DFT results

r2SCAN+rVV10 gives Cs2Pd3Se4 (Fmmm) a vibrational free energy at 50 K of 22 meV atom⁻¹, a vibrational free energy at 100 K of 16 meV atom⁻¹, a vibrational free energy at 200 K of -11 meV atom⁻¹, a vibrational free energy at 298 K of -50 meV atom⁻¹, a vibrational free energy at 600 K of -211 meV atom⁻¹ and a vibrational free energy at 1000 K of -484 meV atom⁻¹.